Computed values

At the RPBE//r2SCAN+rVV10 level, the etch step (*Si)3SiH + HF(g) → (*Si)3SiF + H2(g) (HF replacing H) on Si(111), with one H on each top Si atom (1.15 nm² cell) (remark: not checked against measurements) shows an adsorption energy before reaction (negative if bound) of 0.03 eV, a reaction energy (from the separated reactants to the separated products) of -0.85 eV, a reaction energy (from the separated reactants to the adsorbed products, before desorption) of -0.85 eV and a desorption energy of the gaseous product of 0.00 eV. At the r2SCAN+rVV10 level, the reaction O-SiH(NMe2)2* + H2O → O-SiH(NMe2)(OH)* + HNMe2 (co-reactant's ligand exchange; following O-H* + SiH(NMe2)3 → O-SiH(NMe2)2* + HNMe2; the grafted Si is bonded to one O of the surface) on alpha-cristobalite SiO2 (101) surface, single silanol coverage 4.9 /nm² (1.63 nm² surface cell) (remark: not checked against measurements) shows an adsorption energy before reaction (negative if bound) of -0.80 eV and a reaction energy (from the separated reactants to the separated products, at the best site found) of -0.52 eV.